Calculated properties

Within r²SCAN, Ge on Al's site next to Zn on Al's site in alpha-Al2O3 (R-3c) (in its lowest form at each charge) (remark: not checked against measurements) is found to have a defect relaxation volume for q = 0 of 6.2 Å^3, a strain derivative of the formation energy in charge state 0 under tensile biaxial strain in the (001) plane of -177 meV/% and a dE_f/dε (uniaxial stress ∥ [100], tensile ε > 0, q = 0) of -62 meV/%. SiHCl<sub>3</sub>* dissociation to SiCl<sub>3</sub>* + H* over Si-precovered, Si-terminated Mo<sub>3</sub>Si(110) (8.9 adatoms/nm²) (1.35 nm² cell) was studied in harmonic transition-state theory on RPBE//rev-vdW-DF2 (remark: may be too fast, as any rise to the separated fragments isn't counted), where its log10 of the reaction probability per gas-surface collision at 300 °C equals -14.0. gaseous GeHCl2 (name: dichlorogermyl radical) was studied in G0W0@ωB97X-D3(BJ)//ωB97X-D3(BJ) (remark: not checked against measurements), where its binding energy of occupied level 1, counted from the highest, with levels of like energy grouped equals 9.5 eV, its binding energy of occupied level 2, counted from the highest, with levels of like energy grouped equals 11.9 eV, its binding energy of occupied level 3, counted from the highest, with levels of like energy grouped equals 12.2 eV, its binding energy of occupied level 4, counted from the highest, with levels of like energy grouped equals 12.7 eV, its binding energy of occupied level 5, counted from the highest, with levels of like energy grouped equals 13.1 eV and its binding energy of occupied level 6, counted from the highest, with levels of like energy grouped equals 13.7 eV. Within r²SCAN, S migration by the interstitial mechanism in zinc-blende GaAs (F-43m) (path: the lowest for long-range travel, charge 0) is found to have a migration energy of 0.77 eV. Within r2SCAN molecular dynamics, a knocked-on sulfur atom in MoS<sub>2</sub> (molybdenum disulfide) (2H polytype, bonded to 3 Mo, 150-atom cell at 0 K, at r2SCAN+rVV10's lattice, kicked about 3° off the line of one of its bonds, towards that neighbour, 3° from pointing at a bonded neighbour, 47° from the c axis, on a line that passes 0.1 Å from the Mo atom 2.4 Å ahead) is found to have a maximum kinetic energy of any atom other than the PKA at a recoil energy of 6.91 eV of 3.1 eV, a maximum kinetic energy of any atom other than the PKA at a recoil energy of 11.9 eV of 5.9 eV, a maximum kinetic energy of any atom other than the PKA at a recoil energy of 17.2 eV of 9.1 eV, a maximum kinetic energy of any atom other than the PKA at a recoil energy of 20.6 eV of 11.3 eV, a maximum kinetic energy of any atom other than the PKA at a recoil energy of 22.6 eV of 12.6 eV and a maximum kinetic energy of any atom other than the PKA at a recoil energy of 24.8 eV of 14.0 eV. An O atom (bonded to 2 Ge at 1.74 to 1.77 Å with an angle of 132°; 3.3 Å from the defect's centre; 0.6 Å into the amorphous GeO2 from the interface) at a Ge dangling bond (backed by three Ge) (charge 0; spin moment 1 μB; 0.9 Å into the Ge from the interface) in a stack of Ge(110)–GeO<sub>2</sub> interface was studied in PBEsol ΔSCF on HSE06 geometries (remark: atoms' shifts narrowly missed their lab check; one small model of the interface; the mean of any spin-split line), where its O 1s core-level shift (CLS) referenced to the same atom in the defect-free cell equals -0.06 eV. the gas-phase reaction HF + SiCl(OSiH3)3 → HCl + SiF(OSiH3)3 (second reactant: a molecular model of a chloride; surface modeled: silica) was studied in transition-state theory with Eckart tunneling on PBE0-D3(BJ)//ωB97X-D3(BJ) (remark: not checked against measurements), where its log10 rate constant (cm3 molecule-1 s-1, 100 °C, high-P limit) equals -29.5, its log10 rate constant (cm3 molecule-1 s-1, 200 °C, high-P limit) equals -26.2, its log10 rate constant (cm3 molecule-1 s-1, 300 °C, high-P limit) equals -23.9 and its log10 rate constant (cm3 molecule-1 s-1, 400 °C, high-P limit) equals -22.3. Within HISS, the hydrogen interstitial (H<sub>i</sub>) in tungstenite (tungsten disulfide) (P6<sub>3</sub>/mmc) (net spin 1 μB at charge 0 and 0 μB at charge -1) (remark: such values missed their lab check) is found to have a vertical luminescence energy for conduction-band electron capture, initial defect charge 0 of 0.20 eV, a vertical photoionization energy for electron emission from charge state -1 of 0.47 eV, a vertical luminescence energy for valence-band hole capture, initial defect charge -1 of 1.18 eV and a vertical photoionisation energy for hole release from charge state 0 of 1.44 eV. Within PBEsol ΔSCF on r2SCAN+rVV10 geometries, a C atom (in C6H15O3Ti; bonded to 3 H and C; one of 3 alike) of the adsorbed product of the step O-H* + Ti(OEt)4 → O-Ti(OEt)3* + EtOH on hydroxylated (001) surface of anatase TiO<sub>2</sub> with 4.7 terminal OH groups per nm² (coverage 0.78 per nm²) (remark: its lab check passed, but had no case like this; the real surface's full reconstruction is left out; the product may have lower forms) is found to have a C 1s core ionization energy (relative to the vacuum level of the surface with no adsorbate, calibrated using one experimental peak) of 290.22 eV. Within RPBE//r2SCAN+rVV10, the reaction N2H4 → NHNH2* + H* (dissociative adsorption) on adsorbate-free Al(111) (1.10 nm² cell) (remark: not checked against measurements) is found to have an E<sub>ads</sub> before reaction (negative = bound) of -0.37 eV and a ΔE<sub>rxn</sub> from the separated reactants to the product of -0.32 eV. solid Rh(C6H8)(C5H4Me) (C6H8 has SMILES C1=CCCC=C1) (molecular crystal, space group P21/c, 4 formula units per primitive cell, hypothetical packing copied from the Ir analogue) was studied in r2SCAN-D4//rev-vdW-DF2 (remark: the same calculation in rev-vdW-DF2 missed its lab check on differences between like compounds; melting and decomposition are ignored; this method overstates metal-organics' vapor pressures, on average over tenfold), where its log10 of the vapor pressure in Pa at 25 °C equals 1.1, its log10 of the vapor pressure in Pa at 75 °C equals 3.3, its log10 of the vapor pressure in Pa at 125 °C equals 4.9 and its temperature at which the vapour pressure of the solid reaches 1 Torr equals 320 K. Within r²SCAN, an O atom (bonded to 3 Ga; 3.14 Å from the defect) at an O vacancy (charge 0; the missing O was bonded to 3 Ga; nearest metals Ga at 1.4 Å, Ga at 1.7 Å, Ga at 2.1 Å, Ga at 3.1 Å and Ga at 3.6 Å) in amorphous indium gallium oxide with an atomic In:Ga ratio of 1:5 (remark: not checked against measurements; a learned potential made the glass; with the core hole its sign may differ) is found to have an O 1s BE shift (initial state only) vs. mean O BE of the defect-free film of 0.32 eV and a change in the atom's initial-state O 1s binding energy on introducing the defect of 0.18 eV. Within r²SCAN, interstitial N in monoclinic ZrO2 (P21/c) (net spin 0 μB at charge +5 and 1 μB at charge +4, in a metastable form at charge +5) (remark: one charge is never the lowest (negative U); an unsure charge correction; one charge would lose its carrier to a band; the host also self-traps holes; such energies were too low in their lab check) is found to have a vertical photoionisation energy for hole release from charge state +5 of 1.17 eV. Within r2SCAN ΔSCF, an yttrium–vacancy defect pair (Y<sub>Al</sub>–V<sub>N</sub>) in wurtzite aluminum nitride (charge +1, atom: Y with 4 N at 2.15 to 2.85 Å, part of the defect) (remark: such values missed their lab check, which had only other elements) is found to have a ΔE<sub>B</sub>(Y 3d) relative to Y_Al (q = 0) of 0.88 eV, an Y 3d initial-state CLS vs. Y_Al (q = 0) of 1.13 eV and an Y 3d XPS shift due to final-state effects (referenced to yttrium substituting for aluminum in the 0 charge state) of -0.25 eV. the gas-phase dissociation Te(NEtMe)2⁺ → Te(NEtMe) + NEtMe⁺ (rearranged) was studied in ωB97M-V//ωB97X-D3(BJ) (remark: not checked against measurements; the ion is at best metastable), where its dissociation energy at 0 K equals -0.10 eV. A top Al atom (originally bonded to 6 F) carrying 1 OH (the surface has 1 F fewer) on 6-coordinate surface site on α-AlF<sub>3</sub>(01-12) (1.92 nm² cell) was studied in r2SCAN+rVV10, where its Al Bader charge equals 2.65 e, its Σq_Bader over the ligands equals -0.84 e, its outward relaxation of the Al atom equals 0.06 Å, its minimum bond length of the Al atom to the surface equals 1.86 Å and its number of remaining Al–surface bonds equals 4.